Compound; Space group; Case; Functional; Remark; Highest stable defect charge state [e]; Lowest charge state that is stable [e]
tetragonal BaTiO3; P4mm; In on Ti's site; r²SCAN with HSE06 band edges; "the perfect host is probably unstable at 0 K; this method missed its lab check"; 1; -1
luzonite Ga3AlAs4; P-43m; Pd on Al's site, an ordered alloy; HSE06; -; 1; -2